formula  space group  functional  electrons per atom (filled shells, O 2p)  band centre from the valence band top (filled shells, O 2p) [eV]
SrCmIO6  P-31c  r2SCAN  5.0  -2.93